According to ωB97M-V//ωB97X-D3(BJ), the gas-phase protolysis Zn(C2H5)2 + (CH3)3CNH2 → Zn((CH3)3CNH)(C2H5) + C2H6 has a 298 K reaction enthalpy of -50.7 kJ mol⁻¹, a Gibbs free energy of the products relative to the reactants at 100 °C and 1 bar of -43.4 kJ mol⁻¹, a Gibbs free energy of the products relative to the reactants at 200 °C and 1 bar of -40.9 kJ mol⁻¹, a Gibbs free energy of the products relative to the reactants at 300 °C and 1 bar of -38.3 kJ mol⁻¹ and a Gibbs free energy of the products relative to the reactants at 400 °C and 1 bar of -35.6 kJ mol⁻¹.
According to r2SCAN-D4//ωB97X-D3(BJ), the vapor-phase conversion of RuH2(PF3)4 and NH2 into RuH(PF3)4 and NH3 by an abstraction mechanism (remark: the same calculation in ωB97M-V missed its lab check on transition metals' reaction enthalpies) has a 298 K reaction enthalpy of -117.1 kJ mol⁻¹.
According to CCSD(T)//ωB97X-D3(BJ), the gas-phase formation of Rh(CH3)2Cl and Al(CH3)2Cl from Rh(CH3)Cl2 and Al(CH3)3 via ligand exchange (remark: not checked against measurements; a large T1 diagnostic) has a 298 K reaction enthalpy of -115.4 kJ mol⁻¹.
At the ωB97M-V//ωB97X-D3(BJ) level, the protonolysis reaction RuCl2(CO)3(g) + HI(g) → RuClI(CO)3(g) + HCl(g) (remark: this method missed its lab check on transition metals' reaction enthalpies) shows a 298 K reaction enthalpy of -31.0 kJ mol⁻¹, a Gibbs free energy of the products relative to the reactants at 100 °C and 1 bar of -31.3 kJ mol⁻¹, a Gibbs free energy of the products relative to the reactants at 200 °C and 1 bar of -31.3 kJ mol⁻¹, a Gibbs free energy of the products relative to the reactants at 300 °C and 1 bar of -31.1 kJ mol⁻¹ and a Gibbs free energy of the products relative to the reactants at 400 °C and 1 bar of -31.0 kJ mol⁻¹.
At the ωB97M-V//ωB97X-D3(BJ) level, the gas-phase abstraction Nb((CH3)3CN)(N(CH3)2)3 + OH → Nb(CH3C(CH2)(CH3)N)(N(CH3)2)3 + H2O (remark: this method missed its lab check on transition metals' reaction enthalpies) shows a 298 K reaction enthalpy of -55.5 kJ mol⁻¹, a Gibbs free energy of the products relative to the reactants at 100 °C and 1 bar of -67.4 kJ mol⁻¹, a Gibbs free energy of the products relative to the reactants at 200 °C and 1 bar of -70.4 kJ mol⁻¹, a Gibbs free energy of the products relative to the reactants at 300 °C and 1 bar of -73.4 kJ mol⁻¹ and a Gibbs free energy of the products relative to the reactants at 400 °C and 1 bar of -76.5 kJ mol⁻¹.
According to r2SCAN-D4//ωB97X-D3(BJ), the protonolysis reaction TaFI4(g) + HF(g) → TaF2I3(g) + HI(g) (remark: the same calculation in ωB97M-V missed its lab check on transition metals' reaction enthalpies) has a 298 K reaction enthalpy of -66.2 kJ mol⁻¹.
At the CCSD(T)//ωB97X-D3(BJ) level, the gas-phase protolysis Ga(C2H5)2Cl + HCl → Ga(C2H5)Cl2 + C2H6 shows a 298 K reaction enthalpy of -124.9 kJ mol⁻¹.
At the ωB97M-V//ωB97X-D3(BJ) level, the gas-phase formation of SiH4 and AlH2I from SiH3I and AlH3 via ligand exchange (remark: not checked against measurements) shows a 298 K reaction enthalpy of -75.1 kJ mol⁻¹, a Gibbs free energy of the products relative to the reactants at 100 °C and 1 bar of -74.8 kJ mol⁻¹, a Gibbs free energy of the products relative to the reactants at 200 °C and 1 bar of -74.7 kJ mol⁻¹, a Gibbs free energy of the products relative to the reactants at 300 °C and 1 bar of -74.6 kJ mol⁻¹ and a Gibbs free energy of the products relative to the reactants at 400 °C and 1 bar of -74.4 kJ mol⁻¹.
At the r2SCAN-D4//ωB97X-D3(BJ) level, the gas-phase reaction WF6 + Si(OH)3(Si(OH)3) → W(Si(OH)3)F5 + SiF(OH)3 (second reactant: a molecular model of an oxygen vacancy, which is an Si-Si bond; surface modeled: silica) (remark: not checked against measurements) shows a 298 K reaction enthalpy of -11.3 kJ mol⁻¹.
At the CCSD(T)//ωB97X-D3(BJ) level, the gas-phase reaction of Ti(CH3)Cl3 with CH3CH(CH3)OH to form Ti(CH3CH(CH3)O)Cl3 by proton transfer and CH4 elimination (remark: the same calculation in ωB97M-V missed its lab check on transition metals' reaction enthalpies) shows a 298 K reaction enthalpy of -185.0 kJ mol⁻¹.
According to PW6B95-D3(BJ)//ωB97X-D3(BJ), the gas-phase formation of WOClF3 and SiF(CH3)3 from WOF4 and SiCl(CH3)3 via ligand exchange (remark: not checked against measurements) has a 298 K reaction enthalpy of -17.6 kJ mol⁻¹.
At the PBE0-D3(BJ)//ωB97X-D3(BJ) level, the gas-phase insertion Al(CH3)2Cl + SiHCl → Al(SiHClCH3)(CH3)Cl shows a 298 K reaction enthalpy of -205.7 kJ mol⁻¹.
According to r2SCAN-D4//ωB97X-D3(BJ), the gas-phase protolysis PtH(CH3)(CO)2 + H2 → PtH2(CO)2 + CH4 (remark: the same calculation in ωB97M-V missed its lab check on transition metals' reaction enthalpies) has a 298 K reaction enthalpy of -63.1 kJ mol⁻¹.
At the PBE0-D3(BJ)//ωB97X-D3(BJ) level, the gas-phase protolysis B(CH3)(NH2)2 + NH3 → B(NH2)3 + CH4 shows a 298 K reaction enthalpy of -70.7 kJ mol⁻¹.
According to r2SCAN-D4//ωB97X-D3(BJ), gas-phase Mo(N(CH3)2)4 + CH3 -> Mo(CH3NCH2)(N(CH3)2)3 + CH4 (remark: the same calculation in ωB97M-V missed its lab check on transition metals' reaction enthalpies) has a 298 K reaction enthalpy of -152.6 kJ mol⁻¹.
According to CCSD(T)//ωB97X-D3(BJ), the protonolysis reaction Sn(CH3O)Cl3(g) + CH3OH(g) → Sn(CH3O)2Cl2(g) + HCl(g) has a 298 K reaction enthalpy of 48.3 kJ mol⁻¹.